DFT results

transition-state theory on optB88-vdW//r²SCAN+rVV10 run on SiOCH model surface of methylated a-SiO₂ (2.8 Si-CH₃/nm², 1.4 OH/nm²), (1-ethyl-1,4-cyclohexadiene)(ethylbenzene)ruthenium adsorbed on a full inhibitor layer of (dimethylamino)trimethylsilane (bound by SiMe3(NMe2) + H* → SiC3H9* + C2H7N; 0.7 per nm²), supercell area of 1.45 nm² (remark: not checked against measurements; crowded by its periodic images; one patch of a glass that a learned potential made; the slab may have a lower form; with estimated vibrations) finished: activation energy of non-dissociative desorption at 250 °C (Arrhenius) = 0.99 eV, 150 °C rate constant for desorption as the intact molecule, as log10(k/s⁻¹) = 7.3, 250 °C rate constant for desorption as the intact molecule, as log10(k/s⁻¹) = 9.5, 350 °C rate constant for desorption as the intact molecule, as log10(k/s⁻¹) = 11.1